First-principles data

## InGaZnO4 (amorphous, quench rate = 270 K/ps), In atom (bonded to 5 O; 3.56 Å from the defect) at an O vacancy (charge +2; the missing O was bonded to 1 In, 1 Ga and 2 Zn; nearest metals In at 2.2 Å, Ga at 2.4 Å, Zn at 2.4 Å, Zn at 2.5 Å and In at 3.6 Å)
r2SCAN results
remark: such values missed their lab check, which had only other elements; a learned potential made the glass
¹¹⁵In quadrupolar coupling constant C_Q: 187 MHz
asymmetry parameter η of the electric field gradient tensor: 0.70

## cubic intermetallic ZrCu2Cd (space group Fm-3m)
PBEsol + Boltzmann transport with electron-phonon scattering results
remark: the same calculation in r2SCAN missed its lab check on Hall coefficients for a constant mean free path
ordinary Hall effect (OHE) coefficient at 295 K (weak field, negative for electrons): 1.77 ×10⁻¹⁰ m³/C
phonon-limited Hall mobility μ_H at 295 K: 11 cm²/(V s)

## titanium at the Σ7 (321)[-111] symmetric tilt grain boundary in fcc copper, one segregated atom for every 0.96 nm² of boundary
RPBE results
remark: the same calculation in r2SCAN missed its lab check
segregation energy at the preferred site with respect to the substitutional position in bulk Cu (negative = exothermic): -0.47 eV

## cubic cobalt silicide (CoSi2) (space group Fm-3m), freestanding nanowire (growth direction [110], diameter 1.63 nm), modeled as a periodic Co21Si42 cell of 63 atoms
RPBE on rescaled r2SCAN geometries results
remark: this method missed its lab check on elements' work functions
Φ: 4.72 eV

## pseudomorphic Re/Cu(111)
PBEsol results
remark: the same calculation in r2SCAN+rVV10 missed its lab check on wetting
wetting energy per atom for monolayer 1 (relative to unstrained bulk metal, negative if wetting is favorable): 1.14 eV
per-atom energy of added monolayer 2 with the unstrained bulk metal as zero: 0.70 eV
per-atom energy of added monolayer 3 with the unstrained bulk metal as zero: 0.68 eV
change in surface energy on adding the first monolayer, relative to the bulk metal: 3.33 J m⁻²
per-atom atomization energy of the first adsorbed monolayer, to free atoms and the bare substrate: 7.64 eV
E_buried − E_overlayer per film atom, for the first monolayer under the top substrate layer: -0.01 eV

## lone potassium atom on a free-standing one-layer h-BN membrane with a 21.8° pentagon/heptagon tilt grain boundary of the N-N bonded type
r2SCAN+rVV10 results
remark: not checked against measurements
through-layer migration barrier for an atom landing on the upper face, relative to its landing site: 7.20 eV
bottom-to-top penetration barrier (E_b) from the as-landed adsorbed state: 7.20 eV
through-plane migration barrier across the sheet from the deepest site: 7.36 eV

## wurtzite CoO(0001) with 5.7 bridging OH per nm² (a model of cobalt's native oxide), reaction O-H* + Ru(tmm)(CO)3 → O-Ru(CO)3(tmm·H)* (Ru(tmm)(CO)3 = tricarbonyl(trimethylenemethane)ruthenium), 1.40 nm² cell, gas at 10 Pa
transition-state theory on HSE06-D3(BJ)//r2SCAN+rVV10 results
remark: r2SCAN+rVV10 missed its lab check on sticking probabilities; the saddle may be that of another motion; with estimated vibrations
Arrhenius activation energy for reaction from the adsorbed state (250 °C): 1.02 eV
log10 of the first-order rate constant for reaction of the adsorbed species, in s⁻¹, at 250 °C: 2.7
lg(k_rev/s⁻¹), T = 250 °C: 6.8
base-10 logarithm of the per-site forward rate in s⁻¹ at 250 °C, assuming no reverse reaction: -4.8

## the reaction Rh(acac)3(g) + 3/2 Al(CH3)3(g) → Rh(s) + 3/2 Al(acac)(CH3)2(g) + 3/2 Hacac(g) + 3/4 C2H4(g), Hacac: acetylacetone (enol), acac: acetylacetonate
ωB97M(2) with measured sublimation enthalpies results
remark: the same calculation in ωB97M-V missed its lab check
ΔH_rxn(298 K): -3.07 eV

## the reaction H2* + Br* → HBr* + H* on Mo(110) precovered with 3.6 Br per nm², 1.12 nm² cell
RPBE//rev-vdW-DF2 results
remark: no saddle was found on the path
maximum energy along the proposed reaction path, relative to the separately adsorbed reactants: 1.85 eV
E_max(proposed path) − E(separately adsorbed products): 0.53 eV

## barium and molybdenum co-doped tetragonal-phase ZrO2 (P42/nmc), at 6.25% and 6.25% of cation sites, respectively, no applied stress, one SQS realization with cell contents Zr28Ba2Mo2O64
LDA results
remark: not checked against measurements
theoretical band gap (counting any defect levels): 2.21 eV

## bare (001) surface of C54-TiSi2, surface Ti atom (bonded to 6 Si, and to N of the adsorbate; 0.1 Å below the adsorbate-free surface's top heavy atom) beside intact adsorbed N2, 0.64 nm⁻² coverage
PBEsol ΔSCF on r2SCAN+rVV10 geometries results
remark: its lab check passed, but had no case like this; the thin slab distorts; the surface is metastable, as it has a lower form; its calibration, in a metal, may not carry over; a bond of the surface opens
Fermi-referenced Ti 2p3/2 XPS binding energy calibrated to a single measured peak: 453.79 eV

## amorphous In-Ga oxide (In:Ga = 1:1), O atom (bonded to 1 In and 2 Ga; to 1 In and 3 Ga without the defect; 2.20 Å from the defect) at an O vacancy holding two H (charge +2; as one H on metal and a hydroxyl; the missing O was bonded to 1 In and 2 Ga; nearest metals In at 2.0 Å, Ga at 2.2 Å, Ga at 2.2 Å, Ga at 3.2 Å and In at 3.3 Å)
HSE06 on r2SCAN geometries results
remark: such values missed their lab check; a learned potential made the glass; the structure isn't a minimum in HSE06
NQCC C_Q for ¹⁷O: 4.34 MHz